{"formula": "fluorinated α-Al2O3(0001) with 15.3×10¹⁴ F/cm²", "case": "ligand transfer F* + BCl3 → Cl* + BFCl2, which hands Cl to a top Al atom (originally bonded to 3 O and 3 F; already with 1 Cl in place of as many F), A = 1.37 nm² per surface cell", "xc": "transition-state theory on HSE06-D3(BJ)//r2SCAN+rVV10", "remark": "r2SCAN+rVV10 missed its lab check on barriers; a surface atom is also pulled from its site; the products lie above the transition state", "log10 of the rate constant of crossing the barrier in s⁻¹ (from the adsorbed state, 150 °C)": -15.8, "log10 of the rate constant of crossing the barrier in s⁻¹ (from the adsorbed state, 250 °C)": -10.3, "log10 of the rate constant of crossing the barrier in s⁻¹ (from the adsorbed state, 350 °C)": -6.6}
{"formula": "unpassivated monoclinic HfO2(-111) surface", "case": "reaction SiMe3Cl → SiMe3* + Cl* (dissociative adsorption), lateral cell area of 1.31 nm²", "xc": "rev-vdW-DF2//r2SCAN+rVV10", "remark": "not checked against measurements", "adsorption energy before reaction (negative if bound) [eV]": -0.70, "reaction energy (from the separated reactants to the product) [eV]": -1.86}
{"formula": "the gas-phase dissociative ionization e⁻ + (CF3)2CO → CF3CO + CF3⁺ + 2 e⁻", "case": "parent molecule: hexafluoroacetone", "xc": "r2SCAN-D4//ωB97X-D3(BJ)", "thermochemical threshold energy at 0 K [eV]": 12.34}
{"formula": "clean W(110)", "case": "MoCl5 adsorbed on a full inhibitor layer of butylamine (bound by BuNH2 → C4H10N* + ½ H2; 6.1 per nm²), 1.48 nm² periodic slab, gas held at 10 Pa", "xc": "transition-state theory on optB88-vdW//r2SCAN+rVV10", "remark": "not checked against measurements; each molecule is taken to wait as the bound ion; the adsorbed precursor is ionized, so this holds only at about one per cell; with estimated vibrations", "log10 of the equilibrium fractional coverage by the intact molecule, ignoring reactions (400 °C)": -2.4}
{"formula": "bare (001) surface of C54-TiSi2", "case": "O atom (bonded to Mo, and to Ti of the surface) of intact adsorbed MoO2Cl2, at a coverage of 0.64/nm²", "xc": "RPBE ΔSCF on r2SCAN+rVV10 geometries", "remark": "its lab check passed, but had no case like this; the thin slab distorts; the surface is metastable, as it has a lower form; partly dissociated, with a bond stretched by over 18%; at best metastable, as a reacted form is lower", "core-level O 1s binding energy (from the Fermi level, calibrated to one measured line) [eV]": 529.82}
{"formula": "Rh", "sg": "Fm-3m", "case": "randomly placed interstitial C atoms, 2.9 per 100 lattice sites, atoms at rest, averaged over directions", "xc": "PBEsol + Kubo-Greenwood", "remark": "not checked against measurements", "residual resistivity [μΩ cm]": 5.3, "residual resistivity per defect concentration [μΩ cm per % of sites]": 1.8}
{"formula": "TiBr4 adsorbate on the clean (111) surface of iridium", "case": "not dissociated, surface concentration 0.98E14 cm-2", "xc": "r2SCAN+rVV10", "remark": "this method missed its lab check", "adsorption energy (negative if bound) [eV]": -2.87}
{"formula": "antipolar o-Hf0.5Zr0.5O2 (010) film (Pbca, freestanding, 2 cation layers thick)", "case": "hkl relative to a 10.0 Å × 5.2 Å × 5.1 Å cell, alternating Hf and Zr cation planes, unpassivated", "xc": "one-shot HSE06 on r2SCAN+rVV10 orbitals and geometries", "remark": "not checked against measurements; the film left that phase as it relaxed, and what it became depends on the search; the k-mesh can miss a band edge", "ionisation energy (face with the higher vacuum level) [eV]": 9.01, "ionisation energy (face with the lower vacuum level) [eV]": 8.98, "electron affinity (face with the higher vacuum level) [eV]": 3.58, "electron affinity (face with the lower vacuum level) [eV]": 3.55, "calculated band gap (counting any surface states) [eV]": 5.4}